First-principles data

HSE06-D3(BJ)//r2SCAN+rVV10 predicts that the reaction Al* + F* + Zn(C2H5)2(g) → Al(C2H5)* + ZnF(C2H5)(g) at a top Al atom (originally bonded to 3 F and 3 O) on fluorinated α-Al2O3(0001), with 10.2 F per nm² (in a rebuilt form of the surface, 1.37 nm² cell) (remark: not checked against measurements; a state may be metastable; the starting site has a lower form; the surface has many rebuilt forms, and lower ones may exist) has a reaction energy of the ligand's uptake of 0.49 eV.
r2SCAN+rVV10 predicts that the reaction ZrCl* + F* + HCl(g) → ZrCl2* + HF(g) at a top Zr atom (originally bonded to 6 F) on β-ZrF4 (100) surface (1.54 nm² surface cell) (remark: not checked against measurements) has a reaction energy of the ligand's uptake of 0.34 eV.
r2SCAN+rVV10 predicts that the reaction Al* + F* + HNMe2(g) → Al(NMe2)* + HF(g) at a top Al atom (originally bonded to 5 F) on α-AlF3(01-12) at the pentacoordinated surface site (1.92 nm² surface cell) (remark: not checked against measurements; a state may be metastable) has a reaction energy of the ligand's uptake of 1.22 eV.
ωB97M-V//r2SCAN+rVV10 predicts that the reaction Si* + Htfac(g) → Si(tfac)* + H* (on O) (tfac = trifluoroacetylacetonate) at a top Si atom (originally bonded to 4 O) on amorphous SiO2 containing 1.4 free OH per nm² (1.45 nm² surface cell) (remark: not checked against measurements; one patch of a glass that a learned potential made; the site is in a strained three-membered ring; the surface is metastable, as it has a lower form) has a reaction energy of the ligand's uptake of -1.53 eV.
RPBE//r2SCAN+rVV10 predicts that the reaction Ga(CH3)2* + F* + Al(CH3)3(g) → Ga(CH3)3* + AlF(CH3)2(g) at a top Ga atom (originally bonded to 6 F) on hexacoordinate site on the (01-12) face of GaF3 (2.01 nm² surface cell) (remark: not checked against measurements; a state may be metastable) has a reaction energy of the ligand's uptake of -0.24 eV.
HSE06-D3(BJ)//r2SCAN+rVV10 predicts that the reaction Hf* + F* + Hacnac(g) → Hf(acnac)* + HF(g) (acnac = 4-iminopent-2-en-2-olate) at a top Hf atom (originally bonded to already come out onto the surface, 6.3 Å from its site, and has 6 F) on fluorinated monoclinic HfO2(-111) surface at a F coverage of 18.3 nm⁻² (reconstructed surface, 1.31 nm² cell) (remark: not checked against measurements; the surface has many rebuilt forms, and lower ones may exist; the surface is metastable, as it has a lower form) has a reaction energy of the ligand's uptake of -0.81 eV.
rev-vdW-DF2//r2SCAN+rVV10 predicts that the reaction HfCl* + F* + HCl(g) → HfCl2* + HF(g) at a top Hf atom (originally bonded to 6 F) on amorphous HfF4 (1.39 nm² cell) (remark: not checked against measurements; one site of one small amorphous model) has a reaction energy of the ligand's uptake of 0.26 eV.
r2SCAN+rVV10 predicts that the reaction La(Me2amd)* + F* + H(Me2amd)(g) → La(Me2amd)2* + HF(g) (Me2amd = N,N'-dimethylacetamidinate) at a top La atom (originally bonded to 9 F) on (0001) surface of LaF3 (1.33 nm² surface cell) (remark: not checked against measurements; a state may be metastable) has a reaction energy of the ligand's uptake of 0.83 eV.
HSE06-D3(BJ)//r2SCAN+rVV10 predicts that the reaction Sc* + F* + CH4(g) → Sc(CH3)* + HF(g) at a top Sc atom (originally bonded to 5 F) on ScF3(100) at its fivefold site (1.62 nm² surface cell) (remark: not checked against measurements; a state may be metastable) has a reaction energy of the ligand's uptake of 2.92 eV.
ωB97M-V//r2SCAN+rVV10 gives the reaction Zn(dmae)* + F* + Hdmae(g) → Zn(dmae)2* + HF(g) (dmae = 2-dimethylaminoethoxide) at a top Zn atom (originally bonded to 4 F and 1 O) on fluorinated wurtzite ZnO(10-10), with 11.9 F per nm² (1.34 nm² cell) (remark: not checked against measurements; the surface is metastable, as it has a lower form) a reaction energy of the ligand's uptake of -0.33 eV.
RPBE//r2SCAN+rVV10 predicts that the reaction In(acac)2* + F* + Hacac(g) → In(acac)3* + HF(g) at a top In atom (originally bonded to 3 O and 3 F) on fluorinated bixbyite In2O3(111) with 3.4 F/nm² (1.78 nm² surface cell) (remark: not checked against measurements; a state may be metastable) has a reaction energy of the ligand's uptake of 2.02 eV.
r2SCAN+rVV10 predicts that the reaction Sn(CF3COO)2* + CF3COOH(g) → Sn(CF3COO)3* + H* (on O) at a top Sn atom (originally bonded to 5 O) on bare rutile SnO2(110) (1.29 nm² cell) (remark: not checked against measurements; a state may be metastable; sensitive to the slab's thickness) has a reaction energy of the ligand's uptake of -1.49 eV.